DFT results

Q: What does SOGGA11-X give for rhombohedral Ge3Si11 in No. 160 (+2.4% [1-100] uniaxial strain)?
A: The calculated smallest valence-to-conduction band gap at the same k-point is 3.348 eV.

Task: estimate the AM05 result for BaSrCa4La2Ni2 in I4/mmm.
Answer: density of states within about 0.4 eV of the Fermi energy 0.894 states/eV per atom

Task: estimate the r²SCAN result for tetragonal AgCuZr in No. 129 (with the lattice vectors of ZrPdAg).
Answer: bulk resistivity × MFP, c direction 15.95 10⁻¹⁶ Ω m²

Q: What does PET-OMAD-S (machine-learned potential) give for tetragonal Sb4AlNAs4 in No. 82 (+0.5% [110] uniaxial strain) (remark: doubtful: the cells may differ in a second way, such as a distortion that only some of them made, so their differences needn't come from the stated change)?
A: The lowest optical phonon frequency at Γ (imaginary shown as negative) is 52.37 cm^-1.